Relaxed structures from a DFT study of the gas-phase abstraction Cu(acac)2 + O → Cu(CH3C(O)CHC(CH2)O)(acac) + OH; acac: acetylacetonate

They can include metastable forms and fragments. Learned potentials proposed many of the starting structures.

The products' complex (10 C, 1 Cu, 14 H and 5 O atoms, quartet), relaxed in ωB97X-D3(BJ):
30
pbc="F F F"
Cu -0.144 -0.166 0.004
C 1.526 -1.179 3.681
H 2.261 -0.372 3.751
H 2.149 1.452 1.311
H 1.447 -1.918 4.481
C 0.675 -1.25 2.53
O 0.831 -0.341 1.629
C -0.273 -2.298 2.452
H -0.315 -3.011 3.275
C -1.163 -2.472 1.375
C -2.136 -3.626 1.388
H -2.042 -4.247 2.289
H -1.967 -4.246 0.494
H -3.161 -3.229 1.321
O -1.227 -1.721 0.352
C 1.918 3.295 -1.283
H 2.934 2.879 -1.192
H 1.734 3.901 -0.383
H 1.86 3.933 -2.175
C 0.927 2.159 -1.319
O 0.958 1.386 -0.304
C 0.058 2.011 -2.408
H 0.122 2.736 -3.22
C -0.895 0.979 -2.513
C -1.786 0.91 -3.73
H -1.639 -0.064 -4.223
H -1.586 1.718 -4.446
H -2.836 0.955 -3.405
O -1.088 0.064 -1.653
O 2.859 1.763 1.92

The reactants' complex (10 C, 1 Cu, 14 H and 5 O atoms, quartet), relaxed in ωB97X-D3(BJ):
30
pbc="F F F"
Cu -0.043 -0.11 -0.085
C 2.129 -0.976 3.43
H 3.119 -1.065 2.958
H 2.068 0.033 3.868
H 2.029 -1.727 4.225
C 1.065 -1.111 2.368
O 1.151 -0.276 1.413
C 0.081 -2.106 2.485
H 0.117 -2.769 3.349
C -0.948 -2.291 1.545
C -1.96 -3.392 1.752
H -1.775 -3.968 2.668
H -1.937 -4.066 0.881
H -2.967 -2.948 1.792
O -1.12 -1.594 0.496
C -2.27 0.858 -3.538
H -3.246 0.948 -3.038
H -2.235 -0.137 -4.007
H -2.18 1.632 -4.311
C -1.178 0.947 -2.498
O -1.242 0.073 -1.577
C -0.197 1.948 -2.604
H -0.256 2.644 -3.441
C 0.856 2.098 -1.686
C 1.863 3.208 -1.871
H 1.844 3.856 -0.981
H 1.667 3.81 -2.767
H 2.87 2.769 -1.932
O 1.053 1.358 -0.671
O 1.642 2.353 1.778
